Computed values

rev-vdW-DF2//r2SCAN+rVV10 gives the reaction In-O-H* + HfCl4 → In-O-HfCl3* + HCl (next cycle's ligand exchange; following O-H* + InMe3 → O-InMe2* + CH4 and then O-InMe2* + H2O → O-InMe(OH)* + CH4 and then O-InMe(OH)* + H2O → O-In(OH)2* + CH4; the grafted In is bonded to one O and one OH of the surface) on alpha-cristobalite SiO$_{2}$ (101) surface, single silanol coverage 4.9 /nm² (periodic surface cell, 1.63 nm²) (remark: r2SCAN+rVV10 missed its lab check on barriers) an activation energy with respect to the adsorbed reactant of 1.15 eV, a TS energy vs. separated reactants of -0.61 eV, a reverse barrier from the adsorbed products of 0.01 eV and an effective energy barrier including the desorption step (largest climb from any state to any later state) of 1.39 eV.

r2SCAN+rVV10 gives the reaction Si3H8(g) → Si2H5* + SiH3* (dissociative adsorption) at two top atoms that surface each other across a trough (bare Si and bare Si) on otherwise H-covered Si(110) (1.25 nm² cell) (remark: this method missed its lab check on barriers) an activation energy with respect to the adsorbed reactant of 0.43 eV, a TS energy vs. separated reactants of 0.08 eV, a reverse activation barrier E$_{a}$(rev) of 2.59 eV and a ΔE‡_overall, largest rise from any state to a subsequent one of 0.43 eV.